Compound & Case & Functional & Remark & (1-/0) defect level below the bottom of the conduction band [eV] & (2-/1-) defect level below the bottom of the conduction band [eV] & (1-/0) defect level above the top of the valence band [eV] & (2-/1-) defect level above the top of the valence band [eV] \\
\hline
oxygen interstitial defect in amorphous In-Ga-Zn oxide of metal composition In:Ga:Zn = 1:4:1 & at a site where it rests at charge 0 as a peroxide ion, with O bonded to Ga at 2.06 Å, In at 2.26 Å, Zn at 2.29 Å, and O bonded to Ga at 1.97 Å, In at 2.17 Å & DD-PBE0 & a learned potential made the glass; not checked against measurements, and a related check on crystals missed; a single hole may be bound too weakly; one site in one model & 0.91 & 2.36 & 3.44 & 1.98 \\